{"compound": "free-standing (111) slab of polar orthorhombic (Pca21) Hf0.5Zr0.5O2 with 6 cation layers", "system": "polar axis c, Hf and Zr in alternate planes, with 1 × (OH⁻ added on the positive face and H⁺ added on the negative face), doped with 2 La for Hf and 1 O vacancy per 45 Å² cell, dopants in the outermost cation layer at the polarization's negative face", "method": "PBEsol on r2SCAN+rVV10 geometries", "remark": "not checked against measurements", "dopant solution energy (source: hexagonal La2O3, sink: monoclinic HfO2) [eV per La]": -0.742}